Computed values

formula	method	remark	result
a-(Al₀.₆₂La₀.₃₈)₂O₃	r2SCAN+rVV10	a learned potential made the glass	harmonic specific heat at 500 K 0.580 J/(g K); harmonic specific heat at 600 K 0.604 J/(g K)
a-Ti-Zr-Pb-O (cation ratio Ti:Zr:Pb = 57:23:20)	r2SCAN+rVV10	a learned potential made the glass	harmonic specific heat at 500 K 0.527 J/(g K); harmonic specific heat at 600 K 0.544 J/(g K)
amorphous Co₉B alloy	r²SCAN	a learned potential made the glass; some cells are partly ordered	harmonic specific heat at 100 K 0.231 J/(g K); harmonic specific heat at 150 K 0.319 J/(g K); harmonic specific heat at 200 K 0.367 J/(g K); harmonic specific heat at 250 K 0.395 J/(g K); harmonic specific heat at 300 K 0.412 J/(g K); harmonic specific heat at 400 K 0.432 J/(g K)
amorphous tin-selenium (13 at.% Sn and 87 at.% Se)	r2SCAN+rVV10	a learned potential made the glass	harmonic specific heat at 100 K 0.217 J/(g K); harmonic specific heat at 150 K 0.252 J/(g K); harmonic specific heat at 200 K 0.269 J/(g K); harmonic specific heat at 250 K 0.278 J/(g K); harmonic specific heat at 300 K 0.283 J/(g K); harmonic specific heat at 400 K 0.289 J/(g K)
amorphous germanium-silicon-selenium (29 at.% Ge, 35 at.% Si and 36 at.% Se)	r2SCAN+rVV10	a learned potential made the glass	harmonic specific heat at 100 K 0.228 J/(g K); harmonic specific heat at 150 K 0.293 J/(g K); harmonic specific heat at 200 K 0.334 J/(g K); harmonic specific heat at 250 K 0.359 J/(g K); harmonic specific heat at 300 K 0.375 J/(g K); harmonic specific heat at 400 K 0.393 J/(g K)
a-Hf-Ti-Al-Si-O (cation ratio Hf:Ti:Al:Si = 57:24:11:8)	r2SCAN+rVV10	a learned potential made the glass	harmonic specific heat at 500 K 0.429 J/(g K); harmonic specific heat at 600 K 0.446 J/(g K)
a-Zr-Al-Hf-Si-O (cation ratio Zr:Al:Hf:Si = 42:23:18:17)	r2SCAN+rVV10	a learned potential made the glass	harmonic specific heat at 100 K 0.166 J/(g K); harmonic specific heat at 150 K 0.264 J/(g K); harmonic specific heat at 200 K 0.345 J/(g K); harmonic specific heat at 250 K 0.407 J/(g K); harmonic specific heat at 300 K 0.455 J/(g K); harmonic specific heat at 400 K 0.519 J/(g K)
a-Ta-Ti-O (cation ratio Ta:Ti = 50:50)	r2SCAN+rVV10	a learned potential made the glass	harmonic specific heat at 500 K 0.472 J/(g K); harmonic specific heat at 600 K 0.490 J/(g K)